Calculated properties

At the transition-state theory on optB88-vdW//r2SCAN+rVV10 (no better than guessing on published processes) level, the initial uptake of tetrakis(dimethylamido)hafnium after the inhibitor trimethoxy(propyl)silane (100 Pa; a layer with a one-molecule gap in each cell wherever it stays) on clean W(110) vs. a-Si3N4 bearing 4.3 NH2/nm² and 4.3 NH/nm² (under 10 Pa of precursor) (remark: r2SCAN+rVV10 missed its lab check on sticking probabilities; first steps on ideal surfaces, not a film's selectivity; one patch of a glass that a learned potential made; the slab has a lower form; this approach missed its lab check on selectivity) shows a log10 of the ratio of the uptake rate on W(110) to that on Si3N4 at 150 °C of 0.3.